DFT-r2SCAN run on CaLaFeVO6 [Pc, No. 7] finished: formation energy = -2.89 eV/atom
r²SCAN+rVV10 run on MgGa2SnAs4 [I-42m, No. 121] finished: formation energy = -0.40 eV/atom
r²SCAN+rVV10 run on Cu2AlS3 [Cc] finished: formation energy = -0.74 eV/atom
HSE06+D3 run on chalcopyrite BeSnP2 finished: formation energy = -0.29 eV/atom
DFT-r2SCAN run on RaMg2(AsO4)2 [R-3, No. 148] finished: formation energy = -2.34 eV/atom
DFT-r2SCAN run on ThMgCd4 [P6/mmm] finished: formation energy = -0.18 eV/atom
DFT-r2SCAN run on Sr2GeS4 [Ama2] finished: formation energy = -1.64 eV/atom
optB86b-vdW run on orthorhombic BaI2 [Pnma] finished: formation energy = -1.88 eV/atom [measured: formation enthalpy -2.08 eV/atom (298 K)]